Computed values

- dissociative electron attachment to gas-phase SbCl2(SH) producing SbCl2⁻ and SH: ωB97M-V//ωB97X-D3(BJ) (remark: not checked against measurements; a ground state's spin is unsure) thermochemical threshold energy at 0 K 0.67 eV
- gas-phase dissociative ionization e⁻ + InEt(hmds) → InEt⁺ + hmds + 2 e⁻, hmds: bis(trimethylsilyl)amido: ωB97M-V//ωB97X-D3(BJ) (remark: not checked against measurements) thermochemical threshold energy at 0 K 9.08 eV
- gas-phase reaction e + VO2Cl → VO2 + Cl⁺ + 2e: r²SCAN-D4//ωB97X-D3(BJ) (remark: not checked against measurements) thermochemical threshold energy at 0 K 17.50 eV
- the gas-phase dissociative electron attachment e⁻ + HfCl3(NEt2) → HfCl2(NEt2) + Cl⁻: ωB97M-V//ωB97X-D3(BJ) (remark: not checked against measurements) thermochemical threshold energy at 0 K 1.76 eV
- the gas-phase dissociative ionization e⁻ + MgCl(SMe) → Mg(SMe) + Cl⁺ + 2 e⁻: PBE0-D3(BJ)//ωB97X-D3(BJ) (remark: not checked against measurements) thermochemical threshold energy at 0 K 17.60 eV
- gas-phase dissociative electron attachment e⁻ + Ru(dmpd)2 → Ru(dmpd)⁻ + dmpd, dmpd: 2,4-dimethylpentadienyl: r²SCAN-D4//ωB97X-D3(BJ) (remark: not checked against measurements) thermochemical threshold energy at 0 K 3.86 eV
- gas-phase negative ion formation via e⁻ + HfCl2Br → HfCl2⁻ + Br: CCSD(T)//ωB97X-D3(BJ) (remark: not checked against measurements) thermochemical threshold energy at 0 K 3.06 eV
- gas-phase dissociative ionization e⁻ + GeCl2(NHMe2) → GeCl2⁺ + HNMe2 + 2 e⁻: ωB97M-V//ωB97X-D3(BJ) (remark: not checked against measurements) thermochemical threshold energy at 0 K 11.27 eV